Calculated properties

Pb3S2Se (P-3m1), (11-20) surface, 4.2 Å film | rev-vdW-DF2 | electron affinity χ 3.18 eV